{"formula": "amorphous mixed oxide of indium, gallium and zinc in the atomic proportions 5:1:3", "case": "In atom (bonded to 5 O at 2.02 to 2.28 Å), quenched structure 4, no defects", "xc": "HSE06 on r2SCAN geometries", "remark": "such values missed their lab check, which had only other elements; a learned potential made the glass", "¹¹⁵In nuclear quadrupole coupling constant (C_Q) [MHz]": -175}
{"formula": "2H-AlN", "case": "substitutional hydrogen on the nitrogen site (H_N), neutral, off-site H, vacancy–interstitial-like, defect concentration 1×10²⁰ cm⁻³", "xc": "PBEsol (partly with r2SCAN force constants) + T-matrix and Boltzmann transport", "remark": "the same calculation in r2SCAN missed its lab check", "κL (⊥ c, 300 K) [W m-1 K-1]": 126, "lattice thermal conductivity along the c axis at 300 K [W m-1 K-1]": 125}
{"formula": "a-C:H with 36 at.% H (modeled as C96H54)", "case": "one Xe atom, transition state at the bottleneck of one cell, ring of 24 C atoms, centered 1.79 Å from the nearest atom of the unperturbed glass, shortest contact Xe–H 2.27 Å", "xc": "r2SCAN+rVV10", "remark": "the glass is a bond-switching model", "harmonic vibrational frequency of the guest's highest mode with the glass atoms frozen [cm⁻¹]": 190, "harmonic wavenumber ν̃ of the 2nd highest guest mode in a rigid glass matrix [cm⁻¹]": 90}
{"formula": "wurtzite AlN with 8.33% B and 8.33% Lu on the cation sublattice", "case": "fully relaxed, single Al40B4Lu4N48 SQS, single domain", "xc": "GGA-PBEsol", "remark": "not checked against measurements", "elastic stiffness constant C11 [GPa]": 337, "elastic stiffness constant C12 [GPa]": 133, "elastic stiffness constant C13 [GPa]": 121, "elastic stiffness constant C33 [GPa]": 317, "elastic stiffness constant C44 [GPa]": 100}
{"formula": "wurtzite AlN with 25% Mg and 12.5% Ta on the cation sublattice", "case": "(0001) film, +1% biaxial strain, one Al30Mg12Ta6N48 SQS", "xc": "HSE06 on r2SCAN+rVV10 geometries", "remark": "this method missed its lab check", "computed electronic band gap (counting any defect levels) [eV]": 2.81}
{"formula": "clean TiN(100)", "case": "reaction MoCl5 → MoCl4* + Cl* at a full inhibitor layer of benzotriazole (bound by benzotriazole → C6H4N3* + ½ H2; 5.0 per nm²), at a gas pressure of 10 Pa, in a 1.78 nm² simulation cell", "xc": "transition-state theory on rev-vdW-DF2//r2SCAN+rVV10", "remark": "not checked against measurements; from a constrained structure, not a true saddle; its electronic state is in doubt; the adsorbed precursor is ionized, so this holds only at about one per cell; with estimated vibrations", "Arrhenius activation energy of the surface reaction starting from the adsorbed state at 400 °C [eV]": 4.86, "base-10 logarithm of the unimolecular rate constant from the adsorbed state in s⁻¹ at 400 °C": -25.6}
{"formula": "CH2CHCH(ads) → CH2CHC(ads) + H(ads) on the Ir(211) surface", "xc": "rev-vdW-DF2", "breaking C-H bond distance at the TS [Å]": 1.45, "magnitude of the imaginary frequency at the transition state in the rigid-slab approximation [cm⁻¹]": 757, "net atomic Bader charges summed over the adsorbate in the transition state [e]": -0.39, "zero-point vibrational energy correction to the forward reaction barrier [eV]": -0.15}
{"formula": "monoclinic Ga2O3", "case": "nitrogen in an interstitial position (N_i), charge 0, spin 1/2, about C1 symmetry, nucleus: Ga with 6 O at 1.90 to 2.07 Å, 2.72 Å from the atom with the most spin", "xc": "HSE", "remark": "the isotropic part lacks core polarization", "principal value of A(⁶⁹Ga) closest to zero [MHz]": 117, "gallium-69 hyperfine parameter along the principal axis of second-strongest coupling [MHz]": 117, "largest-magnitude principal value of the ⁶⁹Ga hyperfine tensor [MHz]": 139}